formula & symmetry & case & method & remark & top optical phonon [cm-1] \\
\hline
TaNb$_2$Cr$_2$Mo & Cmmm & +2.4% (010) biaxial strain & CHGNet 0.3.0 (machine-learned potential) & without LO-TO splitting & 213 \\
Zr2TiS3H3Cl3 & Cm & - & r2SCAN+D3(BJ)-ATM & without LO-TO splitting & 1416 \\
Ti$_3$Sn & Pm$\bar{3}$m & uniaxial strain ε = -0.5% along [111] & HSE06 & without LO-TO splitting & 261 \\
Ag$_2$GaBO$_4$ & I$\bar{4}$ & -0.75% (001) biaxial strain & PBEsol & without LO-TO splitting & 859 \\
In$_4$SSe & C2/m & -1% (001) biaxial strain & r2SCAN & without LO-TO splitting & 170 \\
MoSi2-type Au$_2$Al & I4/mmm & ε$_{biax}$ = +1% in the (001) plane, all other strains zero & MACE-MPA-0 (machine-learned potential) & without LO-TO splitting & 163 \\
K4Na2AsSb & P-6m2 & - & SevenNet-l3i5 (machine-learned potential) & without LO-TO splitting & 168 \\
TaPtIn & F$\bar{4}$3m & - & PBEsol & without LO-TO splitting & 188 \\
Au3Cu & I4/mmm & +2.4% biaxial strain in the (100) plane, other dimensions held & r2SCAN & without LO-TO splitting & 133 \\
InGa3P4 & Pm & at 3 GPa & PET-OMat-S (machine-learned potential) & without LO-TO splitting & 385 \\
AlInO6W & P-31c, No. 163 & (0001) biaxial strain, ε = +3% & r2SCAN & without LO-TO splitting & 798 \\
AuAl & P$\bar{6}$m2 & - & PBEsol & without LO-TO splitting & 242 \\